Calculated properties

Task: estimate the r²SCAN result for the Mn-Pt-Cu compound Mn2Pt5Cu (Cmmm).
Answer: density 16.40 g/cm³, signed distance to the hull of all other phases (positive above) 15 meV/atom, cohesive energy (E_coh) 5.33 eV/atom and density of states at the Fermi level 0.58 per eV per atom

Task: estimate the HSE06 result for KNa2AuO2 (potassium sodium gold oxide) (Ibam).
Answer: calculated bandgap 2.84 eV

Q: What does HSE06 give for Si4O7 (P3_2)?
A: The calculated bandgap is 3.42 eV.

Q: What does r²SCAN+rVV10 give for Ca8Cd2As2S7 (R-3m)?
A: The density is 3.46 g/cm³, the signed distance to the hull of all other phases (positive above) is 32 meV/atom and the cohesive energy (E_coh) is 4.52 eV/atom.

Q: What does r²SCAN+U+rVV10 give for TlFe(CO3)(SeO3) (R3)?
A: The volume is 14.0 Å³/atom.

Q: What does r²SCAN give for a (10-17) slab of CaHfO3 (calcium hafnium oxide) (R-3)?
A: The E_surf is 1.10 J m-2.

Task: estimate the r²SCAN result for the Pt-In compound PtIn (Pm-3m).
Answer: elastic shear modulus 20 GPa and Young's modulus E 57 GPa

Q: What does G₀W₀@r²SCAN give for Ga7P7H3Cl3 (Pmn2_1)?
A: The quasi-particle gap from single-shot GW is 2.95 eV.

Task: estimate the r²SCAN+rVV10 result for RhAsSe (Pna2_1).
Answer: volume 17.6 Å³/atom

Task: estimate the r²SCAN result for MgNi2O3(O2) (Cmcm).
Answer: elongation of the equilibrium morphology 1.35, flatness of the minimum-surface-energy crystal shape 1.47, fraction of the Wulff shape covered by the predominant {hkl} family 37 %, ⟨γ⟩_Wulff 0.57 J m-2 and formation energy of a 5-nanometer particle -1.145 eV/atom

Task: estimate the r²SCAN result for Fe4SiAs2 (I4/mcm).
Answer: maximum local magnetic moment 2.39 Bohr magnetons, net magnetization 1.11 T, magnitude of the spin polarization at the Fermi level 53 % and energy change from FM to the most stable non-FM ordering 21.3 meV per magnetic atom

Task: estimate the r²SCAN result for D03 FeCo3.
Answer: elastic shear modulus 104 GPa and Young's modulus E 267 GPa

Q: What does HSE06+D3 give for AuIn11Si12Se36 (C2)?
A: The calculated bandgap is 0.92 eV.

Task: estimate the r²SCAN result for NaReO3 (sodium rhenium oxide) (P2_1/m).
Answer: K0 114 GPa

Q: What does PBEsol give for the Mg-Rh-Bi compound MgRh2Bi (P4/nmm)?
A: The volume is 19.5 Å³/atom.

Task: estimate the band alignment (HSE06, as a correction to r²SCAN+U+rVV10) result for the (010) surface of LiCa2Mg12Ni4AlO20 (Cm) (remark: from the mean of two faces 0.8 eV apart).
Answer: HSE06 electron injection barrier from silicon at the most stable face 3.69 eV, energy barrier for hole transfer from silicon at the most stable face with the HSE06 hybrid functional 0.02 eV and minimum band offset relative to silicon (HSE06) 0.02 eV